First-principles data

* O(ads) layer on the stepped Ir(211) surface, 15.1 oxygen atoms per square nanometer: r²SCAN+rVV10 on rescaled rev-vdW-DF2 geometries (remark: the same calculation in rev-vdW-DF2 missed its lab check on pure metals) mean adsorption energy per O atom (O taken from gaseous H2O minus H2, negative if exothermic) 1.03 eV
* α-cristobalite SiO2(101) with a single-silanol density of 4.9 nm⁻², reaction O-TaCl2(OH)2* + H2O → O-TaCl(OH)3* + HCl (co-reactant's ligand exchange; following O-H* + TaCl5 → O-TaCl4* + HCl and then O-TaCl4* + H2O → O-TaCl3(OH)* + HCl and then O-TaCl3(OH)* + H2O → O-TaCl2(OH)2* + HCl; the grafted Ta is bonded to one O and one OH of the surface), lateral cell size 1.63 nm²: transition-state theory on HSE06-D3(BJ)//r²SCAN+rVV10 (remark: r2SCAN+rVV10 missed its lab check on barriers; the products lie above the transition state; the saddle may be that of another motion) log10 of the rate constant of crossing the barrier in s⁻¹ (from the adsorbed state, 300 °C) 6.8, log10 of the rate constant of crossing the barrier in s⁻¹ (from the adsorbed state, 400 °C) 7.7
* corundum (aluminium oxide), Ge-Y pair (Ge(Al)–Y(Al)), charge -1, atom: O with 2 Al at 1.80 to 1.92 Å, 1 Y at 2.05 Å and 1 Ge at 2.16 Å, 2.0 Å from the defect: PBEsol ΔSCF on r²SCAN geometries (remark: such values missed their lab check) core-level O 1s binding-energy shift (relative to the perfect crystal) -1.32 eV
* single interstitial Rh atom in a-As2Se3, total charge +1, EF halfway between the band edges, sample mean over cells with the metal at each cell's lowest-energy site: DD-PBE0 on r²SCAN geometries (remark: not checked against measurements; a learned potential made the glass; the guest binds to a flaw of the glass in some cells) solution energy (against a free Rh atom) -5.55 eV
* V2AlC (vanadium aluminium carbide) in P63/mmc, No. 194, W diffusing by the vacancy mechanism, on the Al sublattice, in a pair with one Al vacancy: HSE06 on r²SCAN geometries (remark: not checked against measurements; a hybrid on so coarse a k-mesh is unreliable in a metal; activation energies built on it missed their lab check) migration barrier (within the (001) plane) 1.63 eV, top of the highest hop in which the guest moves (above the lowest guest-vacancy pair) 1.63 eV
* sphalerite-type cadmium(II) telluride, Hg at the Cd position (Hg(Cd)), q = 0: r2SCAN Bader charge of Te (mean over 4 atoms 2.8 Å from the defect's centre) -0.49 e, Bader charge of Cd (mean over 11 atoms 4.6 Å from the defect's centre) 0.59 e, Bader charge of Te (one atom 5.4 Å from the defect's centre) -0.59 e
* the reaction Al(Me-amd)* → Al* + Me-amd* on Al/Cu-terminated θ-CuAl2(101), Me-amd: N,N'-dimethylacetamidinate: rev-vdW-DF2 Al-N distance in the transition state (breaking bond) 2.39 Å, magnitude of the transition state's imaginary frequency (rigid slab) 75 cm-1, net Bader charge on the adsorbate in the transition state -0.61 e, zero-point correction to the forward barrier -0.02 eV
* gaseous SnMe(OH)3, name: trihydroxo(methyl)tin: G0W0@ωB97X-D3(BJ)//ωB97X-D3(BJ) (remark: not checked against measurements) binding energy of occupied level 2 (counted from the highest, with levels of like energy grouped) 11.5 eV, binding energy of occupied level 3 (counted from the highest, with levels of like energy grouped) 12.5 eV, binding energy of occupied level 4 (counted from the highest, with levels of like energy grouped) 12.8 eV, binding energy of occupied level 5 (counted from the highest, with levels of like energy grouped) 14.0 eV, binding energy of occupied level 6 (counted from the highest, with levels of like energy grouped) 15.0 eV, binding energy of occupied level 7 (counted from the highest, with levels of like energy grouped) 16.5 eV
* bare Cu(111), surface Cu atom (bonded to 9 Cu, and to C of the adsorbate; 0.2 Å above the adsorbate-free surface's top heavy atom; one of 4 alike) beside intact adsorbed Co2(CO)8, coverage 1.14 per nm²: r²SCAN+rVV10 (remark: at best metastable, as a reacted form is lower) shortest bond length Cu-Cu 2.50 Å, longest bond length Cu-Cu 2.61 Å, bond length Cu-C (to the adsorbate) 1.98 Å
* amorphous In-Ga-Zn-O (In:Ga:Zn = 3:2:1), O atom (bonded to 4 In; 3.15 Å from the defect) at an O vacancy holding one H (charge +1; as H on metal; the missing O was bonded to 3 In; nearest metals In at 2.0 Å, In at 2.5 Å, In at 3.2 Å, In at 3.3 Å and Ga at 3.5 Å): r2SCAN (remark: such values missed their lab check; a learned potential made the glass; the sign means little, as η is near 1) quadrupole coupling C_Q of ¹⁷O -1.74 MHz, field-gradient asymmetry η 0.99
* pristine (010) facet of Pnma NiSi (smallest lattice constant b), surface Si atom (bonded to 4 Ni and Si, and to N of the adsorbate; 0.2 Å above the adsorbate-free surface's top heavy atom) beside reacted SiMe3(NHSiMe3) (split into C3H9Si (on Si) and C3H10NSi (on Si)), adsorbed at an areal density of 0.44/nm²: r²SCAN on r²SCAN+rVV10 geometries (remark: the thin slab distorts; the surface is metastable, as it has a lower form; other products may be lower) Bader charge of Si (ground state) 1.07 e, Bader charge of Si (with the core hole, counting its charge) 0.38 e
* the gas-phase dissociative electron attachment e⁻ + IrCp(CO) → Ir(CO) + Cp⁻: CCSD(T)//ωB97X-D3(BJ) (remark: not checked against measurements; a ground state's spin is unsure) thermochemical threshold energy at 0 K 1.37 eV
* PtO(CH2CHCH2)* fragmentation step giving PtO* + CH2CHCH2* on an Pt(111) slab: harmonic transition-state theory on RPBE//rev-vdW-DF2 (remark: DFT didn't follow the whole path) log10 of the forward rate constant in s⁻¹ (200 °C) 6.4, log10 of the forward rate constant in s⁻¹ (300 °C) 7.5, log10 of the forward rate constant in s⁻¹ (400 °C) 8.3, log10 of the backward rate constant in s⁻¹ (300 °C, per site at unit coverages) 4.3
* amorphous Ga-Zn oxide (Ga:Zn = 5:1), Ga atom (bonded to 4 O; to 5 O without the defect; 2.26 Å from the defect) at an O vacancy holding two H (charge +2; as one H on metal and a hydroxyl; the missing O was bonded to 3 Ga; nearest metals Ga at 1.6 Å, Ga at 2.6 Å, Ga at 3.0 Å, Ga at 3.3 Å and Ga at 3.3 Å): LAK on r²SCAN geometries (remark: such values missed their lab check; a learned potential made the glass; the sign means little, as η is near 1) quadrupole coupling C_Q of ⁷¹Ga -23.8 MHz
* monoclinic hafnium dioxide, S-vacancy pair (S(O)–Vac(O)), 3-fold Hf-coordinated O site (mean distance 2.08 Å) and 3-fold Hf-coordinated O site (mean distance 2.08 Å), total magnetic moment 1 μB for q = +1 and 0 μB for q = 0, metastable configuration for q = 0: DD-r²SCAN (remark: such values missed their lab check) vertical emission energy if radiative (electron capture at charge +1) 0.71 eV, vertical photoionization energy (electron release from charge 0) 2.54 eV
* the gas-phase dissociation YEt2(NH2) → YEt2 + NH2: B2GP-PLYP-D3(BJ)//ωB97X-D3(BJ) (remark: not checked against measurements) bond dissociation energy at 0 K 4.29 eV